When Sc4AlN5 (I4/m) is calculated with DFT (r2SCAN), the heat of formation is -2.0 eV per atom.
We ran DFT (LDA) on stannite SnMnCu₂Se₄ ((001) in-plane biaxial strain of +1%) and found that its magnetization M is 0.6 Bohr magnetons per atom.